Calculated properties

chalcopyrite GaCuSe₂ was studied in r²SCAN with spin-orbit coupling, where its spin-orbit split-off energy Δ_SO (r2SCAN) equals 0.141 eV, its r²SCAN spin-splitting energy ΔE at the VBM equals 3 meV, its Rashba parameter at the VBM (r2SCAN) equals 0.15 eV Å, its single-axis spin fraction at the valence band edge in r²SCAN equals 50 % and its overall weight of one spin axis in the VB-edge spin texture with the r2SCAN meta-GGA equals 50 %.
Within r²SCAN with spin-orbit coupling, half-Heusler SnPdTi is found to have a spin-orbit split-off energy Δ_SO (r2SCAN) of 0.097 eV, a r²SCAN spin-splitting energy ΔE at the VBM of 0.000 meV, a conduction-band-edge spin splitting calculated with r²SCAN of 6 meV, a Rashba parameter at the conduction band minimum (r2SCAN) of 0.19 eV Å and a uniaxial spin fraction at the CB edge (r2SCAN) of 50 %.
CuAlTe2 (I-42d) was studied in r²SCAN with spin-orbit coupling, where its spin-orbit split-off energy Δ_SO (r2SCAN) equals 0.487 eV, its r²SCAN spin-splitting energy ΔE at the VBM equals 2 meV, its Rashba parameter at the VBM (r2SCAN) equals 0.14 eV Å, its single-axis spin fraction at the valence band edge in r²SCAN equals 50 % and its overall weight of one spin axis in the VB-edge spin texture with the r2SCAN meta-GGA equals 50 %.
AlInP₂ (#122) was studied in r²SCAN with spin-orbit coupling, where its spin-orbit split-off energy Δ_SO (r2SCAN) equals 0.078 eV, its r²SCAN spin-splitting energy ΔE at the VBM equals 0.000 meV, its Rashba parameter at the VBM (r2SCAN) equals 0.02 eV Å, its conduction-band-edge spin splitting calculated with r²SCAN equals 1 meV and its Rashba parameter at the conduction band minimum (r2SCAN) equals 0.11 eV Å.
Within r²SCAN with spin-orbit coupling, ZnGaSbTe (R3m) is found to have a spin-orbit split-off energy Δ_SO (r2SCAN) of 0.710 eV, a r²SCAN spin-splitting energy ΔE at the VBM of 0.000 meV, a Rashba parameter at the VBM (r2SCAN) of 0.01 eV Å, a conduction-band-edge spin splitting calculated with r²SCAN of 10 meV and a Rashba parameter at the conduction band minimum (r2SCAN) of 0.87 eV Å.
Li5CuSe3 (Imm2) was studied in r²SCAN with spin-orbit coupling, where its spin-orbit split-off energy Δ_SO (r2SCAN) equals 0.111 eV, its r²SCAN spin-splitting energy ΔE at the VBM equals 1 meV, its Rashba parameter at the VBM (r2SCAN) equals 0.03 eV Å, its conduction-band-edge spin splitting calculated with r²SCAN equals 0.000 meV and its Rashba parameter at the conduction band minimum (r2SCAN) equals 0.02 eV Å.